Y_Si in α-quartz SiO2 (space group P3221) (charge +1, spin 1, about C1 symmetry, nucleus: O with 2 Si at 1.61 Å, 2.6 Å from the atom with the most spin) was studied in PBEsol on HSE06 geometries (remark: a lower, rearranged state exists), where its isotropic hyperfine interaction with the oxygen-17 nucleus equals -7.28 MHz, its anisotropic part b of the ¹⁷O hyperfine interaction (A∥ = a_iso + 2b) equals -3.46 MHz, its CQ(¹⁷O) equals -4.95 MHz and its integrated spin magnetization in the atom's Voronoi volume equals 0.043 electrons.
Within RPBE//r²SCAN+rVV10, the reaction Zn* + 2 Cl* + pyridine(g) → Zn vacancy + ZnCl2(py)(g) (py = pyridine) at a top Zn atom (originally bonded to 4 Cl) on ZnCl2(100) (δ polymorph) (1.82 nm² cell) (remark: not checked against measurements) is found to have a ΔE_rxn per atom removed (overall reaction) of 0.45 eV.
V_Ni in orthorhombic Ni5Al3 (space group Cmmm) (site of multiplicity 4 and symmetry ..2/m, with the a axis shorter than b) was studied in r²SCAN + dilute-defect thermodynamics (remark: this method missed its lab check on diffusion in compounds), where its effective formation energy at 300 °C in the stoichiometric crystal equals 1.22 eV, its effective formation energy at 300 °C with 0.2 at.% excess Al equals 1.06 eV and its effective formation energy at 300 °C with 0.2 at.% excess Ni equals 1.39 eV.
Tl on Al's site at the I2 stacking fault on (0001) in AlN (space group P63mc) (charge 0) was studied in HSE06 on r²SCAN geometries (remark: not checked against measurements), where its ΔE_seg (site adjacent to the fault plane, nearest position, negative = segregation favored) equals -0.316 eV.
An ordered alloy with Ti substituting for 1 of 16 Si atoms in Si (space group Fd-3m) (neutral Si15Ti cell of symmetry F-43m, in tension along [111], other stresses relaxed) was studied in r2SCAN, where its bond length d of the most stretched Si–Si pair at a tensile strain of 0% equals 2.376 Å, its bond length d of the most stretched Si–Si pair at a tensile strain of 1% equals 2.391 Å, its bond length d of the most stretched Si–Si pair at a tensile strain of 2.5% equals 2.416 Å, its bond length d of the most stretched Si–Si pair at a tensile strain of 5% equals 2.460 Å, its bond length d of the most stretched Si–Si pair at a tensile strain of 7.5% equals 2.512 Å and its bond length d of the most stretched Si–Si pair at a tensile strain of 10% equals 2.571 Å.
Within transition-state theory on rev-vdW-DF2//r²SCAN+rVV10, the reaction Mo(PhEt)2 → C16H19Mo* + H* (by C-H scission; Mo(PhEt)2 = bis(ethylbenzene)molybdenum) at a full inhibitor layer of (dimethylamino)trimethylsilane (bound by SiMe3(NMe2) → SiC5H14N* + ½ H2; 2.0 per nm²) on Mo(110) (clean surface) (1.54 nm² cell, gas at 10 Pa) (remark: not checked against measurements; a structure isn't fully relaxed; an unconfirmed saddle; assumes that the H is carried off; with estimated vibrations) is found to have a log10(net TOF / s⁻¹) at 150 °C, without competing reactions of -7.5, a log10(net TOF / s⁻¹) at 250 °C, without competing reactions of -6.5 and a log10(net TOF / s⁻¹) at 350 °C, without competing reactions of -5.7.
Within B2GP-PLYP-D3(BJ)//ωB97X-D3(BJ), gaseous BH2(OMe) (name: methoxyborane) (remark: not checked against measurements) is found to have an IE_v of 11.47 eV and an AIE of 10.34 eV.
The reaction HfCl4 → HfCl3* + Cl* on amorphous InGaZnO4 with 6.9 OH per nm² (1.16 nm² cell, gas at 10 Pa) was studied in transition-state theory on optB88-vdW//r²SCAN+rVV10 (remark: r2SCAN+rVV10 missed its lab check on sticking probabilities; a lower path may exist; an unconfirmed saddle; includes a rearrangement of the surface; one patch of a glass that a learned potential made; other bonds change too; the adsorbed molecule has a nearly broken bond; the product can fall back, so it assumes a further step that takes 1 s; the slab has a lower form; with estimated vibrations), where its log10(net TOF / s⁻¹) at 150 °C, without competing reactions equals -3.1, its log10(net TOF / s⁻¹) at 250 °C, without competing reactions equals -0.4, its log10(net TOF / s⁻¹) at 350 °C, without competing reactions equals 0.1 and its log10(net TOF / s⁻¹) at 450 °C, without competing reactions equals 0.2.